Calculated properties

formula  system  method  remark  reverse activation barrier from the separately adsorbed products [eV]
the reaction Si3H8* → SiH3SiH2SiH2* + H* on Si-terminated CoSi2(111) precovered with 2.7 Me-amd per nm²  1.49 nm² cell, Me-amd: N,N'-dimethylacetamidinate  r2SCAN+rVV10//rev-vdW-DF2  the same calculation in rev-vdW-DF2 missed its lab check on clean surfaces' barriers; the layer rearranges into a lower form than its reference; the layer has a lower arrangement that the search missed  1.57